the study of adsorption in HSE06 (starting from r2SCAN+rVV10's structures) run on monoclinic K2VSbSe2S3(011) slab (P2_1/m, No. 11) finished: hydrogen adsorption energy calculated with the HSE06 hybrid functional = -0.25 eV
DFT-r2SCAN run on NiPt2Sn6 (Immm) finished: bulk modulus = 101 GPa
DFT-HSE06 run on hexagonal boron nitride (P6_3mc, No. 186) finished: enthalpy of formation = -1.28 eV/atom [measured: BN (hexagonal, P63/mmc): formation enthalpy -254.4 kJ/mol (298 K)]
r2SCAN+rVV10 run on CsAg2VS4 (Ama2) finished: calculated density = 4.13 g/cm^3, energy above the convex hull of competing phases = -2 meV per atom, atomisation energy per atom = 3.86 eV/atom
DFT-r2SCAN run on trigonal Ca23GeSb8(BO3)8(10-12) slab (P3, No. 143) (remark: may be polar) finished: surface energy γ = 1.03 J m-2
the study of adsorption in BEEF-vdW (on RPBE's structures) run on orthorhombic HfTi2ZnGa6Al2(113) slab (Pmmm, No. 47), slab: large finished: BEEF-vdW ensemble uncertainty in the H adsorption energy = 0.05 eV, BEEF-vdW ensemble uncertainty in the N adsorption energy = 0.37 eV, BEEF-vdW ensemble standard deviation of E_ads(H) − E_ads(N) = 0.35 eV
DFT-r2SCAN run on BaAuSi (P213), (210) surface finished: work function = 3.02 eV
DFT-r2SCAN run on orthorhombic SrNbO3 (Cmcm, No. 63) finished: net magnetization = 0.00 μB/atom